Simulation summary

tetragonal BiFeO3, under uniaxial strain of +2.4% in the [110] direction
functional: DFT (r2SCAN)
magnetic moment: 0.00 μB per atom
expt.: BiFeO3 (perovskite): saturation moment per atom 0.01 μB (in a saturating field, 5 K, weak ferromagnetism of canted antiferromagnet, epitaxial film, SQUID magnetometry)

Fe7Ni3 (C2/m, #12), under uniaxial strain of -1% in the [001] direction
functional: BEEF-vdW
electronic density of states near the Fermi level (within about 0.2 eV): 1.020 states/eV per atom
spin polarisation near the Fermi level: -33.80 %
largest local magnetic moment (spin contribution): 2.460 μB